DFT results

We ran GGA-PBEsol on BaBiSbO6 [P312] (remark: doubtful) and found that its hole effective mass m_h* harmonically averaged over directions is 4.361 m₀.

We ran TPSS on TiNbMoAl [No. 99] and found that its electronic density of states near the Fermi level (within about 0.4 eV) is 0.576 states/eV per atom.

We ran GGA-PBEsol on Nb3Mo3Al2C4 [P3m1] and found that its electronic density of states near the Fermi level (within about 0.4 eV) is 0.562 states/eV per atom, its Hill-averaged shear modulus G_H is 124.7 GPa, its polycrystalline Young's modulus (Hill) is 315.1 GPa, its single-crystal elastic constant C11 is 373.8 GPa, its single-crystal elastic constant C12 is 153.9 GPa and its single-crystal elastic constant C13 is 143.9 GPa.

We ran HSEsol on ZrNb₂C [No. 65] and found that its electronic density of states near the Fermi level (within about 0.2 eV) is 0.391 states/eV per atom and its average electron speed at the Fermi level is 4.427 10⁵ m/s.

When RbNaMg₂As₂ [No. 99] is calculated with GGA-PBEsol, the frequency of the lowest Γ-point optical mode (negative values denote imaginary frequencies) is 76.60 cm-1.

We ran MS2 on Mg3VO4 [Cmmm] (remark: not the ground state; doubtful: it includes the strain energy of another functional's geometry) and found that its ΔH_f is -2.69 eV/atom.

We ran r2SCAN meta-GGA on Au₃Ag₂In [No. 187] (under +2.25% shear between [11-20] and [0001]) and found that its electronic density of states near the Fermi level (within about 0.2 eV) is 0.264 states/eV per atom, its strain energy E_s is 1.091 meV atom⁻¹ and its shear component of the stress tensor is 0.722 GPa.

We ran DFT-LDA on Ca₂HgCuP₂ [No. 187] and found that its volume per atom is 19.5 Å3/atom.

When Ga2SSe2 [Imm2] (-1% biaxial strain in the (001) plane) is calculated with GGA-PBEsol, the strain energy E_s is 1.362 meV atom⁻¹ and the direction-averaged in-plane stress σ_ip (positive for tension) is -0.810 GPa.

We ran r2SCAN meta-GGA on RbMgAuSe₂ [No. 13] and found that its D_calc is 5.402 g/cm^3, its average nearest-neighbor distance ⟨d_NN⟩ is 2.694 Å, its cell length a is 7.881 Å, its b-axis length is 6.098 Å, its unit-cell parameter c is 6.530 Å and its conventional unit-cell parameter β is 114.5 deg.

When BiSbV₂O₈ [No. 3] (+3% isotropic strain within the (100) plane) is calculated with HSE06 hybrid DFT, the calculated lowest direct bandgap is 3.623 eV.

When Bi₂Se₂Te [No. 71] is calculated with rSCAN (remark: doubtful: it includes the strain energy of another functional's geometry), the ΔH_f is -0.29 eV/atom. When Bi2Se2Te (R-3m) is measured, the formation enthalpy is -0.265 eV/atom.